Simulation summary

When substitutional boron on the magnesium site (B_Mg) in MgO (Fm-3m, cubic) (defect charge of -1) is calculated with r²SCAN, the q_Bader(Mg) for one atom 4.3 Å from the defect center is 1.66 e and the q_Bader(Mg) for one atom 4.9 Å from the defect center is 1.66 e.